First-principles data

the gas-phase reaction CH3C(CH2)NCCH2 → CH2CCH2 + CH2CNH / PBE0-D3(BJ) (remark: not checked against measurements) / molar reaction enthalpy at 298 K: 147.5 kJ/mol / reaction entropy at 298 K and 1 bar: 158 J/(mol K)
the gas-phase reaction AlH(CH3)Cl → Al(CH3)Cl + H / r2SCAN+rVV10//PBE0-D3(BJ) (remark: not checked against measurements) / molar reaction enthalpy at 298 K: 334.8 kJ/mol
the gas-phase reaction Cd(NEt2)2 → CdH(NEt2) + EtN=CHMe / r2SCAN-D4//PBE0-D3(BJ) (remark: not checked against measurements) / enthalpy change of the reaction at 298 K: 57.2 kJ/mol
gas-phase reaction Ru(cyclo[CHCHCHCHN])(EtCp) + Si(OH)4 → Ru(cyclo[CHCHCHCHN])(OSi(OH)3) + EtCpH, second reactant: a molecular model of a silanol, in a model with no Si-H; surface modeled: silica; EtCpH: 1-ethylcyclopentadiene / r2SCAN-D4//ωB97X-D3(BJ) (remark: not checked against measurements; the new group bends back onto the metal, which a surface may not allow) / ΔH of reaction at 298 K: 222.2 kJ/mol
gas-phase reaction ScF3 + H2O → ScF2(OH) + HF / ωB97M(2)//PBE0-D3(BJ) (remark: not checked against measurements) / enthalpy change of the reaction at 298 K: 49.9 kJ/mol
gas-phase reaction NH3 + cyclo[CH2SiH2CH2SiH2] → CH3SiH2CH2SiH2NH2, second reactant: a molecular model of a carbosilane ring of two Si; surface modeled: a low-k organosilicate / r2SCAN-D4//ωB97X-D3(BJ) (remark: not checked against measurements) / ΔH of reaction at 298 K: -130.2 kJ/mol
gas-phase reaction Te(NHMe)2 → TeH(NHMe) + HN=CH2 / ωB97M(2)//PBE0-D3(BJ) (remark: not checked against measurements) / enthalpy change of the reaction at 298 K: 84.1 kJ/mol
gas-phase reaction MoH2Cp2 + SiH3OH → MoH(OSiH3)Cp2 + H2, second reactant: a molecular model of a lone silanol, in its smallest model; surface modeled: silica / PBE0-D3(BJ)//ωB97X-D3(BJ) (remark: not checked against measurements) / ΔH of reaction at 298 K: 12.2 kJ/mol